Computed values

- URu₂Zn₂₀ (Fd3̄m): DFT-r2SCAN minimum Ru–Zn interatomic distance 2.50 Å, first-neighbor distance r(Zn–Zn) 2.62 Å, minimum U–Zn interatomic distance 3.05 Å
- LiCoP3O9 (P212121): r2SCAN+U minimum P–O interatomic distance 1.48 Å, minimum Li–O interatomic distance 2.02 Å, minimum Co–O interatomic distance 2.07 Å
- K₂Ce₂TiS₆ (C2/m): r2SCAN+rVV10 minimum Ti–S interatomic distance 2.48 Å, minimum Ce–S interatomic distance 2.81 Å, minimum K–S interatomic distance 3.14 Å
- B2 LiAu: DFT-r2SCAN minimum Li–Au interatomic distance 2.68 Å
- Cd₃SnS₂F₆ (C2/m): DFT-r2SCAN minimum Sn–F interatomic distance 1.97 Å, minimum Cd–S interatomic distance 2.43 Å
- Sr₂TiRuO₆ (I4/m): DFT-r2SCAN minimum Ti–O interatomic distance 1.95 Å, minimum Ru–O interatomic distance 1.97 Å, minimum Sr–O interatomic distance 2.67 Å
- La₂Pd₃Al (P6₃/mmc): DFT-r2SCAN minimum Pd–Al interatomic distance 2.68 Å, minimum La–Pd interatomic distance 3.12 Å
- Sc₆Pt₅Sn (P2/m): DFT-r2SCAN minimum Sc–Pt interatomic distance 2.74 Å, minimum Sc–Sn interatomic distance 2.94 Å